Computed values

ordered W₀.₂₅Mo₀.₇₅O₃, 2D form, biaxial in-plane strain ε = -2% by HSE06@PBE (remark: doubtful) -> CBM depth below vacuum 6.83 eV
Se1 Te1 W1, 2D form, biaxial in-plane strain ε = +2.4% by DFT-PBE -> CBM depth below vacuum 3.81 eV
ordered W₀.₅Mo₀.₅Te₂, 2D form by DFT-r2SCAN -> CBM depth below vacuum 3.85 eV
Pb1 S1 Se1 Sn1, 2D form, biaxial in-plane strain ε = +0.75% by DFT (LDA) (remark: doubtful) -> CBM depth below vacuum 3.71 eV
ordered WS₁.₅Se₀.₅, 2D form, fixed Re₂S₃Se cell by RPBE (remark: doubtful) -> CBM depth below vacuum 3.79 eV
Se3 Zr1, 2D form, biaxial in-plane strain ε = +1.6% by DFT-PBEsol -> CBM depth below vacuum 4.91 eV
Ga2TeSe, sheet, -1% uniaxial strain in its plane, at right angles to a shortest lattice vector by DFT-PBEsol (remark: doubtful) -> CBM depth below vacuum 4.11 eV
ordered ZrS₁.₅Se₀.₅, 2D form, fixed Sn₂S₃Se cell by DFT-PBE -> CBM depth below vacuum 5.38 eV
C1 Ge2 O2, 2D form by PBE+D3 -> CBM depth below vacuum 6.14 eV
HgGeCl6, sheet by PBE+D3 -> CBM depth below vacuum 5.19 eV
As1 In2 Sb1 Se3 Te3, 2D form by DFT-PBEsol -> CBM depth below vacuum 4.99 eV
Sn4S5Se3, sheet, +4.8% biaxial strain in its plane by PW91 (remark: doubtful) -> CBM depth below vacuum 5.43 eV
Mo3S4Se2, sheet by DFT (LDA) (remark: doubtful) -> CBM depth below vacuum 4.01 eV
ordered Hf₀.₅Ti₀.₅S₃, 2D form, biaxial in-plane strain ε = +2% by DFT-PBEsol (remark: doubtful) -> CBM depth below vacuum 5.25 eV
Ga2 In4 S1 Se5, 2D form, biaxial in-plane strain ε = +1.5% by DFT-PBE (remark: doubtful) -> CBM depth below vacuum 4.39 eV
Sb2S3, sheet, +1.6% uniaxial strain along a shortest lattice vector by PBE+D4 -> CBM depth below vacuum 5.09 eV
Sb2 Se1 Te2, 2D form, uniaxial strain ε_xx = -1.5%, x ∥ shortest lattice vector by r2SCAN+D3(BJ) (remark: doubtful) -> CBM depth below vacuum 4.11 eV
MnCl2, sheet by WC -> CBM depth below vacuum 4.44 eV
Br1 Ge2 P1, 2D form, uniaxial strain ε_xx = -2.4%, x ∥ shortest lattice vector by DFT (LDA) -> CBM depth below vacuum 4.65 eV
As1 Ga2 Sb1 Se3 Te3, 2D form by HSE06@PBE (remark: doubtful) -> CBM depth below vacuum 4.90 eV
ordered W₀.₅Mo₀.₅S₂, 2D form, uniaxial strain of -1% in the sheet plane, transverse to the shortest primitive vector by DFT-r2SCAN -> CBM depth below vacuum 4.16 eV
ordered In₀.₅Ga₀.₅S, 2D form by DFT-PBEsol (remark: doubtful) -> CBM depth below vacuum 4.52 eV
WTe2, sheet by MS2 -> CBM depth below vacuum 3.60 eV
Bi5 Sb1 Te9, 2D form, biaxial in-plane strain ε = +0.5% by DFT-PBEsol -> CBM depth below vacuum 4.51 eV
BN, sheet by PBEsol0 -> CBM depth below vacuum 0.65 eV
GeSb2Se2Te2, sheet, +3.6% biaxial strain in its plane by DFT-PBEsol (remark: doubtful) -> CBM depth below vacuum 4.44 eV
ZrSe2, sheet by PBE+rVV10L -> CBM depth below vacuum 5.15 eV
Mo1 Te2, 2D form by DFT (LDA) -> CBM depth below vacuum 3.91 eV
CdF2, sheet by PBE0@PBE -> CBM depth below vacuum 4.08 eV
Pd1 Pt1 S4, 2D form, biaxial in-plane strain ε = -1.5% by rev-vdW-DF2 -> CBM depth below vacuum 4.98 eV
Hg1 S1 Se2 V1, 2D form, fixed HgPSe₂S cell by DFT-r2SCAN -> CBM depth below vacuum 4.92 eV
Ga3 S2 Te1, 2D form, uniaxial strain of +0.75% in the sheet plane, transverse to the shortest primitive vector by HSE06@PBE -> CBM depth below vacuum 3.74 eV